DFT results

formula; space group; system; functional; cubic forces at classical thermal displacements percent of harmonic; four phonon percent of heat carrying phonons scattering; tunnelling percent of conductivity
ZnNiAlO4; C2/c, #15; temp. 600 K; r2SCAN+U; 20; 6; 6
Ba2Mn2As2O; C2/m, #12; temp. 600 K; DFT-r2SCAN; 28; 20; 9
Hg2GeSe4; I-4, #82; temp. 300 K; r2SCAN+rVV10; 21; 19; 7
TaVO4; I41md, #109; temp. 600 K; r2SCAN+U; 21; 11; 14
FeSbSe; P21/c; at 600 K; DFT-r2SCAN; 18; 4; 2
half-Heusler LuPtSb; -; temp. 300 K; DFT-r2SCAN; 16; 8; 1
Cu2NiSiO5; C2/m, #12; temp. 300 K; r2SCAN+U; 15; 16; 8
chromium(III) oxide chloride (CrOCl); Pmmn, #59; temp. 600 K; r2SCAN+U+rVV10; 20; 20; 1
RhSbS; P213, #198; temp. 300 K; DFT-r2SCAN; 13; 3; 0.00
FeIn2AlO6; R3; at 300 K; r2SCAN+U; 14; 4; 3
Ba2GaSbO6; Fm-3m; at 600 K; DFT-r2SCAN; 23; 12; 14
YSc3(BO3)4; P-1; at 600 K; DFT-r2SCAN; 19; 10; 20